Task: estimate the optB88-vdW//rev-vdW-DF2 result for HCOOH adsorbed on the Mo(110) surface with 2.3 preadsorbed acetylacetonate ligands per nm² (1.75 nm² cell, acac: acetylacetonate) (remark: the same calculation in rev-vdW-DF2 missed its lab check on clean surfaces; the layer has a lower arrangement that the search missed).
Answer: surface binding energy of the adsorbate, E_b (negative if bound) -1.24 eV

Task: estimate the optB88-vdW//rev-vdW-DF2 result for Ir(acac)3 adsorbed on Ir(211) precovered with 1.1 acac per nm² (1.82 nm² cell, acac: acetylacetonate) (remark: the same calculation in rev-vdW-DF2 missed its lab check on clean surfaces).
Answer: surface binding energy of the adsorbate, E_b (negative if bound) -2.91 eV and weakening of adsorption relative to the clean surface (positive if weaker) 0.41 eV